Calculated properties

compound  symmetry  case  theory  remark  result
NH3-induced splitting of Si(OSiH3)F2-OSiH3 (SiO2 model cluster) at its Si–O bond under aqueous conditions  -  3 additional explicit water molecules, 1 M etchant, associative mechanism  PBE0-D3(BJ)/SMD//B3LYP-D4  this method missed its lab check  effective activation Gibbs energy at 25 °C (maximum rise above the lowest preceding minimum, reactants and off-path minima included) 63.7 kJ mol⁻¹; log10 of the pseudo-first-order Eyring rate constant per bond in s⁻¹ at 25 °C and 1 mol/L etchant 1.6
adlayer of nitrogen atoms on the Si/Ti-terminated (131) facet of TiSi2 in the C54 structure (unit cell with a < b < c)  -  1.11 nm² surface supercell  rev-vdW-DF2  not checked against measurements; lies above a mixture of thinner and denser layers in rev-vdW-DF2  E_f per adsorbate at 5.4 nm⁻² (average, referenced to N2(g)) -1.27 eV
WH + H⁻ channel of DEA to gaseous WH2  -  -  ωB97M-V//ωB97X-D3(BJ)  not checked against measurements  thermochemical onset at 0 K 2.15 eV
the reaction SiFN(CH3)2* → N(CH3)2* + SiF* on Si-terminated CoSi2(111)  -  -  RPBE//rev-vdW-DF2  not checked against measurements  ΔE_r (each adsorbed species calculated separately) -0.04 eV
gaseous IrH(chd)  -  name: (1,3-cyclohexadiene)hydridoiridium  r2SCAN-D4//ωB97X-D3(BJ)  not checked against measurements  IE_v 7.58 eV; adiabatic ionization energy 7.48 eV; vertical first electron affinity 0.36 eV; adiabatic electron affinity (AEA) 0.60 eV; vertical detachment energy (VDE) of the anion 0.68 eV
gas-phase ion-pair formation e⁻ + TaF5(NCMe) → TaF4(NCMe)⁺ + F⁻ + e⁻  -  NCMe: acetonitrile  ωB97M-V//ωB97X-D3(BJ)  not checked against measurements  thermochemical onset at 0 K 8.95 eV
hydrogenated amorphous silicon nitride (a-SiN:H, 20 at.% H, Si44N62H26 supercell)  -  reaction Si-H + HBr → Si-Br + H2 of one molecule with one Si-H bond, at one 1.48 Å bond picked for a low transition state, with the attacked Si bonded to H at 1.48, N at 1.74, N at 1.75 and N at 1.78 Å, and the leaving H to 1 Si, at the transition state  r2SCAN+rVV10  the glass is a bond-switching model  wavenumber of the imaginary mode with the remaining glass immobilised 104 1/cm; Si(attacked)–H(leaving) distance 1.95 Å; Si(attacked)–Br(molecule) distance 2.86 Å; separation between the incoming molecule's Br and the transferred H 2.23 Å; separation between the leaving and transferred hydrogen atoms 0.81 Å
O vacancy in a stack of amorphous HfO2 and amorphous SiO2 between TiN(001) electrodes with 1.7 more O per nm²  -  4.1 Å from the electrode's outer plane at interface 2 (with the amorphous SiO2), in the amorphous SiO2, at a site bonded to 2 Si, 8.6×10¹³ per cm²  LAK  one site in one model; only its sign was checked against measurements  electron barrier shift (positive for an increase in effective work function) 0.10 eV
gaseous Mo(C2H5)Cl4  -  -  ωB97X-D3(BJ)  -  dipole moment μ 3.54 D
wurtzite GaN  P63mc  N on Ga's site, charge -1, spin 1/2, about Cs symmetry, nucleus: Ga with 4 N at 1.86 to 1.97 Å, 3.45 Å from the atom with the most spin  PBEsol on HSE06 geometries  -  e²qQ/h for ⁶⁹Ga -25.2 MHz; net unpaired spin inside the atomic Voronoi polyhedron 0.002 electrons
gaseous Nb(NtBu)(OH)2  -  name: (tert-butylimido)dihydroxoniobium  B2GP-PLYP-D3(BJ)//ωB97X-D3(BJ)  not checked against measurements  IE_v 7.00 eV; adiabatic ionization energy 6.61 eV; vertical first electron affinity 0.59 eV; adiabatic electron affinity (AEA) 0.73 eV; vertical detachment energy (VDE) of the anion 0.76 eV
zinc blende AlN with Sc on 25% of the cation sites  -  stress-free, one quasi-random Al36Sc12N48 cell  HSE06 on r2SCAN+rVV10 geometries  this method missed its lab check  calculated band gap (counting any defect levels) 4.19 eV
InGaZnO4  P2/m  P on O's site, with its cations ordered, on the O site with 2 Ga + 2 Zn neighbours at a mean 2.03 Å, net spin 0 μB at charge +1 and 1 μB at charge 0, in a metastable form at charge +1  DD-r2SCAN  one charge is never the lowest (negative U); other motions may carry the capture; one vibration describes it poorly; from an extrapolated curve; such barriers missed their lab check, and real ones can be far lower  Marcus barrier for hole capture in charge state 0 0.03 eV
the reaction W(CO)5* → W(CO)4* + CO* on Si-terminated tetragonal WSi2(112)  -  -  rev-vdW-DF2  this method missed its lab check  intrinsic activation energy of the surface step, from the adsorbed reactant 0.65 eV
W_In + H near the interface of amorphous HfO2 on amorphous In3GaZn2O8  -  in the amorphous In3GaZn2O8, 6.6 Å away from interface 1  HISS  one site in one model; shallow levels aren't counted  most stable defect charge state with the Fermi energy at the amorphous In3GaZn2O8 valence-band edge 4 e; stable charge state at the CBM of amorphous In3GaZn2O8 3 e
IrCp(CO) adsorbed on Al/Ir-terminated IrAl(110)  -  -  rev-vdW-DF2  this method missed its lab check  E_f (vs. Ir(s), CH4(g), H2O(g), H2(g)) 6.30 eV
tetragonal (P42/nmc) Hf0.5Zr0.5O2 doped with 6.25 at.% Ti (cation basis)  -  on a (111) polar-phase template at 0% epitaxial strain, in its own energetically favored orientation, one Hf15Zr15Ti2O64 quasirandom configuration  DFT (LDA)  the same calculation in r2SCAN+rVV10 missed its lab check  ⟨ε^S⟩, static relative permittivity 56.1; out-of-plane static dielectric constant (constant strain, fourfold axis ~55° from the surface normal) 37.3; smallest principal value of ε_r^S (static) 19.7; intermediate principal value of the clamped static dielectric tensor 43.9; highest principal static relative permittivity at constant strain 104.7
5-layer stack of BN in Ab Ca Bc Ab Ba stacking  -  stacking written from the bottom layer up, anion sites capitalized  DFT (LDA)  not checked against measurements  out-of-plane distance between the interfacial atomic planes of layers 1 and 2 from the bottom 3.227 Å; out-of-plane distance between the interfacial atomic planes of layers 2 and 3 from the bottom 3.233 Å; out-of-plane distance between the interfacial atomic planes of layers 3 and 4 from the bottom 3.229 Å; out-of-plane distance between the interfacial atomic planes of layers 4 and 5 from the bottom 3.248 Å
C_Se in free-standing puckered monolayer SnSe  -  -  hybrid DFT (HSE06)  such sites, shapes and spins missed their lab check  total magnetic moment (spin only) in charge state 0 0.0 μ_B; shortest C–Se bond length, charge state 0 1.97 Å; Bader partial charge on the C atom, cell charge 0 -1.31 e; total magnetic moment (spin only) in charge state -1 1 μ_B; shortest C–Sn bond length, charge state -1 2.18 Å; Bader partial charge on the C atom, cell charge -1 -1.50 e
a-SiO2 slab with 4.1 surface OH per nm²  -  reaction Ru(tmm)(CO)3 → Ru(tmm)(CO)2* + CO (Ru(tmm)(CO)3 = tricarbonyl(trimethylenemethane)ruthenium) at a full inhibitor layer of butyltrihydroxysilane (bound by Si(nBu)(OH)3 + H* → SiC4H11O2* + H2O; 2.8 per nm²), less one molecule per cell,, 1.45 nm² surface unit cell  r2SCAN+rVV10  not checked against measurements; one patch of a glass that a learned potential made; the slab has a lower form  energy of the transition state with respect to the separated reactants 1.14 eV; barrier height measured from the adsorbed state 1.79 eV; inhibitor-induced shift in transition-state energy (inhibited minus uninhibited surface, each at its best site) 0.10 eV; reaction energy to the adsorbed products, relative to the separated reactants 1.05 eV; reaction energy from the separated reactants to the separated products 1.22 eV
H-covered GaN(0001)-(2×2) surface with N adatoms  -  neutral B atom on Ga's site, surface cell area 1.05 nm²  r2SCAN+rVV10  includes a rearrangement of the surface; the dopant has lost some of that site's bonds  mean length of the B atom's bonds to the host (in the top atomic layer (a site that bears an adatom)) 1.51 Å
nitrogen-on-oxygen substitutional defect in amorphous indium-gallium-zinc oxide (In:Ga:Zn molar ratio of 10:1:1)  -  O position with an original first shell of Ga at 1.83 Å, Zn at 1.94 Å and In at 2.13 Å, E_C − E_F = 0, w.r.t. ½N2 and ½O2  HSE06 (relaxed in HSE06)  a learned potential made the glass; not checked against measurements, and a related check on crystals missed; one site in one model; may include the glass's own relaxation; the glass itself moved as HSE06 relaxed it  formation energy at charge +1 5.30 eV; formation energy at charge -1 4.75 eV
gas-phase dissociative ionization e⁻ + Zn(OH)(hfac) → Zn(OH)⁺ + hfac + 2 e⁻  -  hfac: hexafluoroacetylacetonato  B2GP-PLYP-D3(BJ)//ωB97X-D3(BJ)  not checked against measurements  thermochemical onset at 0 K 13.10 eV
gas-phase reaction Si(CH3)3(OCH3) + SiH3NHSiH3 → Si(CH3)3(N(SiH3)2) + CH3OH  -  second reactant: a molecular model of an imide bridge; surface modeled: silicon nitride  transition-state theory with Eckart tunneling on PBE0-D3(BJ)//ωB97X-D3(BJ)  not checked against measurements  base-10 logarithm of the limiting high-pressure rate constant k_∞ in cm³ molecule⁻¹ s⁻¹ at 100 °C -37.4; base-10 logarithm of the limiting high-pressure rate constant k_∞ in cm³ molecule⁻¹ s⁻¹ at 200 °C -33.0; base-10 logarithm of the limiting high-pressure rate constant k_∞ in cm³ molecule⁻¹ s⁻¹ at 300 °C -30.0; base-10 logarithm of the limiting high-pressure rate constant k_∞ in cm³ molecule⁻¹ s⁻¹ at 400 °C -27.9
gaseous Ti(C5Me5)(OMe)3  -  name: trimethoxo(pentamethylcyclopentadienyl)titanium  ωB97X-D3(BJ)  -  θ_min(O–Ti–O) 100 deg; ∠(O–Ti–O)_max 105 deg
SiH(NMe2)3 adsorbed on bare AlN(10-10)  -  coverage 1.08 per nm², reacted: split into SiC4H13N2 (on Al and N) and C2H6N (on Al), 1 Si-N bond opened  HSE06-D3//r2SCAN+rVV10  not checked against measurements; other products may be lower  ΔE_ads, reactive, from the gas phase (exothermic < 0) -4.48 eV
oxygen vacancy near the a-Al2O3/a-InGaZn4O7 interface  -  site in the amorphous Al2O3 film, 1.3 Å off interface 2, bonds to 2 aluminum and 1 indium  DFT (r2SCAN)  one site in one model; shallow levels aren't counted; includes a wider rearrangement of the stack; a lower structure may be missing  stable charge state q for any E_F in the a-InGaZn4O7 gap 2 e
an O vacancy near the interface of amorphous HfO2 on amorphous InGaZn4O7  -  1.8 Å into the amorphous HfO2 from interface 2, total charge +2, reaction: H in the O vacancy + H on a nearby anion → the vacancy + H2  hybrid DFT (HSE06)  one path at one site in one model; the products have a lower arrangement; not checked against measurements  reverse barrier 0.65 eV; ΔE = E_final − E_initial 0.43 eV
pristine platinum (111) surface  -  one impact of a neutral 14.3 eV Xe atom, projectile launched 45° from the normal, aimed to miss one top-layer platinum atom by 1.61 Å and another by 1.20 Å, 0 K substrate, depths taken from the highest host atom, negative above it  r2SCAN molecular dynamics  one trajectory, not a mean  distance from the projectile to the nearest atom at 1.3 fs 4.44 Å; distance from the projectile to the nearest atom at 16.5 fs 3.91 Å; distance from the projectile to the nearest atom at 30.6 fs 3.37 Å; distance from the projectile to the nearest atom at 44.7 fs 2.87 Å; distance from the projectile to the nearest atom at 59 fs 2.46 Å; distance from the projectile to the nearest atom at 73.9 fs 2.24 Å
bare Ru(0001) versus methylated amorphous SiO2 (a model of SiOCH), with 2.8 Si-CH3 and 1.4 OH per nm²  -  initial uptake of bis(ethylcyclopentadienyl)ruthenium after the inhibitor (dimethylamino)trimethylsilane (100 Pa; a layer with a one-molecule gap in each cell wherever it stays, which leaves SiOCH with none), precursor pressure at the surface 10 Pa  transition-state theory on r2SCAN+rVV10 (no better than guessing on published processes)  this method missed its lab check on sticking probabilities; first steps on ideal surfaces, not a film's selectivity; one patch of a glass that a learned potential made; the slab may have a lower form; this approach missed its lab check on selectivity; uptake on Ru(0001) may be too high; uptake on SiOCH may be too high  log10 of the Ru(0001)/SiOCH uptake rate ratio at 250 °C 18.6; log10 of the Ru(0001)/SiOCH uptake rate ratio at 350 °C 15.6
vacancy-compensated Ba-doped Pca2₁ Hf0.5Zr0.5O2, Ba on 6.25% of cation sites and vacancies on 3.12% of O sites  -  (001) film, equibiaxial strain +2%, one SQS realization, cell contents Hf15Zr15Ba2O62  r2SCAN+rVV10  -  Q_Bader(Ba), mean 1.54 e; Q_Bader(Hf), mean 2.72 e; Q_Bader(Zr), mean 2.68 e; Q_Bader(O), mean -1.36 e
cubic Mo3Si  Pm-3n  P(Mo) center  PBEsol + defect scattering theory  not checked against measurements  residual resistivity per atomic percent in the dilute limit 15.1 μΩ cm per at.%